Crystal	Symmetry	Case	Theory	Remark	Result
amorphous In-Ga-Zn oxide (In:Ga:Zn = 3:1:2)	-	In atom (bonded to 6 O; 3.90 Å from the defect) at an O vacancy holding one H (charge +1; as H on metal; the missing O was bonded to 3 In and 1 Ga; nearest metals Ga at 1.9 Å, In at 2.2 Å, In at 2.3 Å, In at 2.7 Å and Zn at 3.0 Å)	LAK on r2SCAN geometries	such values missed their lab check, which had only other elements; a learned potential made the glass	C_Q (e²qQ/h) of ¹¹⁵In -307 MHz
[Zr(C6H5O7)(OH)2(H2O)2]- (solvent: water)	-	capped octahedral, singlet, ligand bound by 1 alcohol O and 2 carboxyl O, protonated at carboxyl O; ligand, in any protonation state: citrate	B3LYP-D4/C-PCM with no outer waters	-	r(O–H) for the most positive H 0.971 angstrom; zero-point vibrational energy 503.3 kJ mol⁻¹; CN(Zr) 7
c-BN	-	vacancy-hydrogen pair (Va_N–H_i), charge +1, spin 1/2, about C3v symmetry, nucleus: B with 4 N at 1.55 to 1.59 Å, 4.3 Å from the atom with the most spin, mean of 3 alike	DD-PBE0 on HSE06 geometries	-	a_iso(¹¹B) 6.96 MHz; ¹¹B anisotropic hyperfine constant b (A∥ = a + 2b) 0.96 MHz; boron-11 quadrupole coupling constant (QCC) 0.48 MHz; Voronoi spin population of the atom 0.008 electrons
interstitial O near the interface of amorphous SiO2 on amorphous InGaZnO4	-	3.7 Å into the amorphous InGaZnO4 from interface 1, bonded to 1 O at charge +2, bonded to 2 Ga + 1 In at charge -2, Fermi level at the VBM of amorphous InGaZnO4, against O2 molecules	r2SCAN	one site in one model; includes a wider rearrangement of the stack; its depth differs with its charge; not checked against measurements	E_f (q = +1) 0.86 eV
TiN(111), with a full layer of O in the places of the next N	-	one impact of a neutral 25 eV Ar atom, incident along the normal, on a line that passes 0.46 Å from O 0.9 Å above the top and 1.34 Å from Ti at the top, slab at 0 K, depths below the host's highest atom, negative above it	r2SCAN molecular dynamics	one trajectory, not a mean	distance between the projectile and the closest atom at time 1.2 fs 3.30 angstrom; distance between the projectile and the closest atom at time 7.1 fs 2.66 angstrom; distance between the projectile and the closest atom at time 13 fs 2.05 angstrom; distance between the projectile and the closest atom at time 20.4 fs 1.59 angstrom; distance between the projectile and the closest atom at time 23.1 fs 1.60 angstrom; distance between the projectile and the closest atom at time 32.2 fs 2.05 angstrom
polar Pca2₁ HfO2 with cation-site fractions of 6.25% Y and 6.25% Ta	-	(001) film at -2% biaxial strain, one quasi-random Hf28Y2Ta2O64 cell, lowest unconstrained path found for polarization reversal in 32 formula units	PBEsol	not checked against measurements; the path passes a structure below both polar states	switching barrier E_b 30.9 meV per formula unit
Ru(CH3C(CH2)CH3)Cl3 on Al/Ru-terminated RuAl(110)	-	-	rev-vdW-DF2	this method missed its lab check	formation energy referenced to solid Ru and gas-phase CH4, HCl and H2 -0.36 eV
a-InGaZnO4 (6.9 OH/nm²)	-	band of the O-H stretch of weakly hydrogen-bonded OH bonded to Ga (one mode per cell) at the reacting site after the step O-ZrCl3* + H2O → O-ZrCl2(OH)* + HCl (earlier: ZrCl4 binds at O-H and loses Cl as HCl), 1.2 nm² cell	r2SCAN+rVV10	one small patch, and a learned potential made the glass; other bonds also changed, which the equation doesn't show; the product may have lower forms	mean internuclear distance r of the bonds taking part in the stretch 0.967 angstrom; longitudinal Cartesian force constant between the bonded atoms 47.9 eV/Å²; hydrogen-bonded H···O separation 2.50 angstrom
α-Al2O3	-	platinum at the aluminum position (Pt_Al), charge -1, spin 1, about C3 symmetry	DD-PBE0 on HSE06 geometries	-	sum of Al atomic spin populations 0.00 electrons; sum of O atomic spin populations 0.61 electrons; sum of Pt atomic spin populations 1.39 electrons
alpha-quartz SiO2	P3221	Tc on Si's site, net spin 4 μB at charge -1 and 3 μB at charge -2	DD-r2SCAN	such barriers missed their lab check, and real ones can be far lower	height of the crossing point above the initial-state minimum in the configuration coordinate diagram, electron capture at q = -1 0.04 eV; electron capture barrier from Marcus theory (initial charge state -1) 0.05 eV
α-GaN	-	phosphorus-lithium pair (P_N–Li_i), in its lowest form at each charge	HSE06	not checked against measurements	charge-state +1 relaxation volume, Fermi level pinned to the valence band edge 19.0 Å^3; relaxation volume at charge +1, Fermi level at the bottom of the conduction band 25.1 Å^3; change in formation energy per unit tensile biaxial strain in the (001) plane for charge state +1 with the Fermi level at the valence band maximum -374 meV/%; dE_f/dε for uniaxial stress ∥ [100] (ε > 0 in tension, q = +1, E_F = E_VBM, min. over orientations) -129 meV/%; strain coefficient of the formation energy (tension positive) for uniaxial loading along [100] with free lateral relaxation, most positive over orientations, charge +1, Fermi level at E_V -124 meV/%
GaSb	F-43m	in biaxial tension in (100), equal strains in the plane, free along its normal	RPBE	not checked against measurements	ideal biaxial strength (first maximum of the true stress) 5.94 GPa; biaxial ε_eng at σ_peak 17 %